Formula, System, Theory, Remark, Result
bare Ru(0001), "reaction HfCp(NMe2)3 → C11H22HfN3* + H* (by C-H scission; HfCp(NMe2)3 = (cyclopentadienyl)tris(dimethylamido)hafnium) at a full inhibitor layer of pivalic acid (bound by tBuCOOH → C5H9O2* + ½ H2; 3.8 per nm²), less one molecule per cell,, 1.57 nm² cell, gas at 10 Pa", transition-state theory on optB88-vdW//r2SCAN+rVV10, "not checked against measurements; an unconfirmed saddle; the inhibitors move aside, over an unknown barrier; with estimated vibrations", Arrhenius activation energy of the reaction from the adsorbed state (250 °C) 1.03 eV; log10 of the rate constant of the reaction from the adsorbed state in s⁻¹ (250 °C) -1.6; log10 of the reverse rate constant in s⁻¹ (250 °C) 4.8; log10 of the reaction probability per collision (250 °C) -12.6
reaction CH3Cl* → CH3* + Cl* on Si-terminated ZrSi2(021) (axes c < a < b), -, harmonic transition-state theory on optB88-vdW//rev-vdW-DF2, the same calculation in rev-vdW-DF2 missed its lab check on barriers, "log10 of the forward rate constant in s⁻¹ (200 °C) 9.7; log10 of the forward rate constant in s⁻¹ (300 °C) 10.5; log10 of the forward rate constant in s⁻¹ (400 °C) 11.0; log10 of the backward rate constant in s⁻¹ (300 °C, per site at unit coverages) -9.9; log10 of the reaction probability per collision from the gas (300 °C) -1.0"